{"formula": "rhombohedral V3AgS6", "sg": "#148", "xc": "HSE06", "remark": "doubtful: it includes the strain energy of another functional's geometry", "enthalpy of formation [eV/atom]": -0.80}
{"formula": "cubic TaMo2", "sg": "#227", "xc": "HSE06", "remark": "doubtful: it includes the strain energy of another functional's geometry", "enthalpy of formation [eV/atom]": 0.03}
{"formula": "orthorhombic Ca2MgAsBi", "sg": "#36", "xc": "PET-OMAD-S+D3(BJ) (machine-learned potential)", "enthalpy of formation [eV/atom]": -0.94}
{"formula": "tetragonal Al2SiTe", "sg": "#122", "xc": "r²SCAN", "enthalpy of formation [eV/atom]": -0.20}
{"formula": "tetragonal MgZr3N4", "sg": "#139", "xc": "PBEsol", "enthalpy of formation [eV/atom]": -1.74}
{"formula": "tetragonal Pt5NiCu4", "sg": "#123", "xc": "PBEsol", "enthalpy of formation [eV/atom]": -0.11}
{"formula": "tetragonal WMo4Rh5", "sg": "#123", "xc": "r2SCAN+D3(BJ)+SOC", "remark": "doubtful: it includes the strain energy of another functional's geometry", "enthalpy of formation [eV/atom]": -0.17}
{"formula": "tetragonal FePd2Au", "sg": "#123", "xc": "r²SCAN", "remark": "doubtful: it relaxed to a cell whose proportions differ from the given one's by over 8%", "enthalpy of formation [eV/atom]": -0.17}
{"formula": "monoclinic HfTi5Rh8In2", "sg": "#10", "xc": "HSE06", "remark": "doubtful: it includes the strain energy of another functional's geometry", "enthalpy of formation [eV/atom]": -0.94}
{"formula": "monoclinic Ti3Nb2Ru5", "sg": "#10", "xc": "HSE06", "remark": "doubtful: it includes the strain energy of another functional's geometry", "enthalpy of formation [eV/atom]": -0.74}
{"formula": "orthorhombic Cr3Au5", "sg": "#65", "xc": "SevenNet-l3i5 (machine-learned potential)", "remark": "not the ground state; doubtful: it relaxed to a cell whose proportions differ from the given one's by over 8%", "enthalpy of formation [eV/atom]": 0.15}
{"formula": "Sc5Ag4In", "sg": "P4/mmm", "xc": "LDA", "remark": "doubtful: it includes the strain energy of another functional's geometry", "enthalpy of formation [eV/atom]": -0.38}
{"formula": "tetragonal IrCoGe2", "sg": "#123", "xc": "r²SCAN", "remark": "doubtful: it includes the strain energy of another functional's geometry", "enthalpy of formation [eV/atom]": 0.10}
{"formula": "tetragonal CaY5Ru4", "sg": "#123", "xc": "PBEsol", "enthalpy of formation [eV/atom]": -0.22}
{"formula": "Ba3Fe2SnO9", "sg": "P-3m1", "xc": "HSE06", "enthalpy of formation [eV/atom]": -2.05}
{"formula": "orthorhombic Ag5Al", "sg": "#65", "xc": "HSE06", "remark": "doubtful: it includes the strain energy of another functional's geometry", "enthalpy of formation [eV/atom]": -0.03}
{"formula": "HfTi2Te4Se2", "sg": "C2/c", "xc": "rev-vdW-DF2", "enthalpy of formation [eV/atom]": -0.89}
{"formula": "monoclinic Y5CS5", "sg": "#12", "xc": "LDA", "remark": "doubtful: it includes the strain energy of another functional's geometry", "enthalpy of formation [eV/atom]": -1.96}
{"formula": "Sc3Pd2", "sg": "P4/mbm", "xc": "r²SCAN", "enthalpy of formation [eV/atom]": -0.73}
{"formula": "hexagonal ScSe", "sg": "#187", "xc": "r²SCAN", "enthalpy of formation [eV/atom]": -1.73}
{"formula": "monoclinic Cu4Al4S4Te3Se", "sg": "#6", "xc": "PBEsol", "enthalpy of formation [eV/atom]": -0.52}
{"formula": "Nb4SeS11", "sg": "Pm", "xc": "r2SCAN+D3(BJ)", "enthalpy of formation [eV/atom]": -1.01}
{"formula": "tetragonal Mg2ZnN2", "sg": "#139", "xc": "r2SCAN+D3(BJ)-ATM", "enthalpy of formation [eV/atom]": -0.65}
{"formula": "Zr2IClBr4", "sg": "Amm2", "xc": "SCAN+rVV10", "enthalpy of formation [eV/atom]": -1.76}